Calculated properties

When SrBaNH (R3m) is calculated with DSH, the calculated direct band gap is 3.204 eV. We ran HSE12 on tetragonal As1 Ga2 In1 P2 (I-4m2) (at 0.5 GPa) and found that its calculated bandgap is 1.92 eV.